Bi2ScS4Br [C2/m] | an optimally tuned hybrid with spin-orbit coupling | calculated band gap: 2.2 eV